Calculated properties

r2SCAN meta-GGA gives PbCu2SiTe4 in I-42m a ΔEf of -0.13 eV atom⁻¹.

r2SCAN meta-GGA predicts that Hf2CTe in #194 has a ΔEf of -0.94 eV atom⁻¹.

r2SCAN+rVV10 predicts that pyrite-type CdSe2 in Pa-3 has a ΔEf of -0.47 eV atom⁻¹.

HSE06 hybrid DFT gives NbTaHg2O6 in #143 a ΔEf of -2.07 eV atom⁻¹.

r2SCAN+rVV10 gives In2TeS4 in #87 a ΔEf of -0.50 eV atom⁻¹.

r2SCAN meta-GGA gives AlBa3O4 in #140 a ΔEf of -2.85 eV atom⁻¹.

r2SCAN meta-GGA predicts that β-KSiH3 in #62 has a ΔEf of -0.19 eV atom⁻¹.

r2SCAN meta-GGA predicts that SnMn3 in #63 has a ΔEf of -0.04 eV atom⁻¹.